Computed values

## InPdCoHf (P4̄3m)
LDA results
remark: doubtful
density of states within about 0.4 eV of the Fermi energy: 0.701 states/eV per atom
maximum local spin moment: 0.708 μ_B

## Bi3RuTi2O9 (C2/m)
r2SCAN results
density of states within about 0.4 eV of the Fermi energy: 0.317 states/eV per atom

## Al₄Cu₂Fe (R3̄m), R3̄m site ordering, fraction of unlike pairs = 100%
rMS-RPBEl results
remark: doubtful: the average over energy may be far from the value at the Fermi level itself, and can even change the other way
density of states within about 0.4 eV of the Fermi energy: 0.353 states/eV per atom

## Nb4ZrSTe9 (Cm)
rVV10 results
density of states within about 0.4 eV of the Fermi energy: 0.474 states/eV per atom

## SnZn₅Se₄Te₂ (Pmm2)
LDA results
density of states within about 0.4 eV of the Fermi energy: 0.308 states/eV per atom

## Al₃Pu (Pm3̄m)
HSE06 results
density of states within about 0.4 eV of the Fermi energy: 0.548 states/eV per atom
maximum local spin moment: 5.067 μ_B

## CoSe (R3̄m), fixed MnSe cell
PBEsol results
density of states within about 0.4 eV of the Fermi energy: 1.816 states/eV per atom
maximum zone-centre vibrational frequency of the computational cell: 113.1 cm⁻¹
maximum local spin moment: 1.954 μ_B

## Zn₂NiIr₂OsTa₂ (C222), P = 10 GPa
r2SCAN results
density of states within about 0.4 eV of the Fermi energy: 0.386 states/eV per atom

## WTa₂Si₂C₅ (P3m1)
PBEsol results
density of states within about 0.4 eV of the Fermi energy: 0.386 states/eV per atom

## CoNi₆Si₇ (P4/mmm), -1.5% biaxial strain parallel to (100)
MGGAC results
density of states within about 0.4 eV of the Fermi energy: 0.318 states/eV per atom

## CrTiWC₃ (P6̄m2), P6̄m2 site ordering, fraction of unlike pairs = 14%
HSE06 results
density of states within about 0.4 eV of the Fermi energy: 0.247 states/eV per atom
spin polarisation in the vicinity of the Fermi level: 23.34 %
maximum local spin moment: 1.493 μ_B

## Zr3Bi2Sb (Cmcm), -3% uniaxial strain along [010]
PBEsol results
density of states within about 0.4 eV of the Fermi energy: 0.652 states/eV per atom
tension-positive uniaxial stress: -5.735 GPa

## Al₈Pt₃Pd₃ (P2/m)
MS-PBEl results
density of states within about 0.4 eV of the Fermi energy: 0.268 states/eV per atom

## Al₆N₃As₂Sb (Cm)
optB88-vdW results
remark: doubtful
density of states within about 0.4 eV of the Fermi energy: 0.117 states/eV per atom

## U3ReO12 (Im-3m)
TM results
remark: doubtful
density of states within about 0.4 eV of the Fermi energy: 0.605 states/eV per atom
spin polarisation in the vicinity of the Fermi level: 42.18 %

## Nb6CrOsRu4 (Immm)
PBEsol results
density of states within about 0.4 eV of the Fermi energy: 0.943 states/eV per atom

## Al₇Cu₂Ni₃Co₂ (Amm2), -3% biaxial strain parallel to (010)
LDA (VWN) results
density of states within about 0.4 eV of the Fermi energy: 0.370 states/eV per atom

## Al₁₀TiTa (R3̄)
PBEsol results
density of states within about 0.4 eV of the Fermi energy: 0.452 states/eV per atom

## W₂Ta₂S₇Te (P3m1)
rev-vdW-DF2 results
density of states within about 0.4 eV of the Fermi energy: 0.370 states/eV per atom

## SnNbMo₂S₈ (Amm2)
r2SCAN results
density of states within about 0.4 eV of the Fermi energy: 0.374 states/eV per atom

## RhCoTiSi (Cmmm), -1% biaxial strain parallel to (001)
r2SCAN results
density of states within about 0.4 eV of the Fermi energy: 0.615 states/eV per atom
strain energy per atom: 3.899 meV/atom
average in-plane stress (tensile positive): -4.757 GPa

## FeCo9Pt2 (P3m1)
r2SCAN results
density of states within about 0.4 eV of the Fermi energy: 0.749 states/eV per atom
spin polarisation in the vicinity of the Fermi level: -63.59 %
maximum local spin moment: 2.971 μ_B

## VNb₂N₃ (Cm), -1.2% uniaxial deformation along [100]
PBEsol results
density of states within about 0.4 eV of the Fermi energy: 0.304 states/eV per atom
strain energy per atom: 2.534 meV/atom
tension-positive uniaxial stress: -6.752 GPa

## C₁₄H₁₀N₄S₄ (C2/m), -3.6% uniaxial deformation along [001]
rVV10 results
density of states within about 0.4 eV of the Fermi energy: 0.177 states/eV per atom
strain energy per atom: 3.004 meV/atom
tension-positive uniaxial stress: -2.712 GPa